Calculated properties

1. silver tin antimonide AgSnSb [P3m1, No. 156]: optB88-vdW density of states N(E) averaged over approximately EF ± 0.4 eV 0.486 states/eV per atom
2. wurtz-stannite copper zinc silicon sulfide, point defect Ge_Si, 1 of 4 replaced: r2SCAN substitutional energy 0.96 eV
3. Sc3Al3SiN5 [Cm, No. 8], distant dopant pair: HSE06 (remark: doubtful: it includes the strain energy of another functional's geometry) E_int of the pair (< 0 for attraction) -2.006 eV
4. KIrF6 (potassium hexafluoroiridate(V)), (11-20)-oriented slab, film thickness ~8 Å, plane indexed on the ordered lattice: r2SCAN total magnetic moment per atom 0.25 Bohr magnetons per atom
5. iron silicide Fe5Si [Cmmm, No. 65], (010) surface, 11.8 Å thick film: HSE06 theoretical electronic band gap 0.00 eV
6. B6N3P2As [P3m1, No. 156], neutral point defect v_As, 48-atom simulation cell, with respect to the elemental phases: r2SCAN+SOC (remark: doubtful: it includes the strain energy of another functional's geometry) formation energy E_f 2.24 eV
7. tantalum nickel phosphide TaNiP [Pnma, No. 62], (010) surface, 3.6 Å thick film: r2SCAN surface energy σ 2.18 J m-2
8. cubic cesium manganese chloride, neutral point defect v_Mn, 40-atom supercell: PBEsol+DMFT largest persistent d-electron local moment in the paramagnet 4.841 μB, max. instantaneous d moment 4.856 μB
9. V5B2C [I4/mcm, No. 140], neutral point defect B_i, 32-atom simulation cell, with respect to the elemental phases: HSE06 (remark: doubtful: it includes the strain energy of another functional's geometry) formation energy E_f 0.42 eV
10. LiAgAl2S4 [I-4]: HSE06 a-axis lattice constant 5.659 Å, cell parameter along the c axis 10.29 Å
11. Au-Sn compound AuSn3 [C2, No. 5], neutral point defect Au_i, tin-rich, 32 atoms/cell: HSE06 (remark: doubtful: it includes the strain energy of another functional's geometry) formation energy E_f 0.41 eV
12. TaCuAl6 [P4/mmm]: SCAN+rVV10 density of states N(E) averaged over approximately EF ± 0.4 eV 0.501 states/eV per atom